{"compound": "a-TiSi2O6", "system": "reaction Ti-O + H2O → Ti-OH + H-O of one molecule with one Ti-O bond, at one 1.8 Å bond picked as typical, with the attacked Ti bonded to 5 O, and the leaving O to 1 Si and 1 Ti at an angle of 123° to the bond, at the transition state", "method": "r2SCAN+rVV10", "remark": "a learned potential made the glass; the attacked bond doesn't fully break; a higher saddle may lie on the way", "Bader charge of the attacked Ti [e]": 2.35, "Bader charge of the leaving O [e]": -1.48, "Bader charge of the molecule's O [e]": -1.23, "Bader charge of the transferred H [e]": 0.69}
{"compound": "amorphous TiO2", "system": "reaction Ti-O + H2O → Ti-OH + H-O of one molecule with one Ti-O bond, at one 1.92 Å bond picked as typical, with the attacked Ti bonded to 6 O, and the leaving O to 3 Ti at angles of 97° and 155° to the bond, with the molecule beside it, before it reacts", "method": "r2SCAN+rVV10", "remark": "a learned potential made the glass; other bonds change too", "Bader charge of the attacked Ti [e]": 2.33, "Bader charge of the leaving O [e]": -1.16, "Bader charge of the molecule's O [e]": -1.30, "Bader charge of the transferred H [e]": 0.65}